alpha-Al2O3 (R-3c), Be on Al's site, charge +3, Be relaxed off the site by r2SCAN => distance from Be to O (the nearest O among the neighbors of Be and of its starting site) 1.56 Å, stretching force constant between Be and O (the nearest O among the neighbors of Be and of its starting site) 10.7 eV/Å², distance from Be to O (the 2nd nearest O among the neighbors of Be and of its starting site) 1.58 Å, stretching force constant between Be and O (the 2nd nearest O among the neighbors of Be and of its starting site) 8.7 eV/Å², distance from Be to O (the 3rd nearest O among the neighbors of Be and of its starting site) 1.65 Å, stretching force constant between Be and O (the 3rd nearest O among the neighbors of Be and of its starting site) 4.5 eV/Å²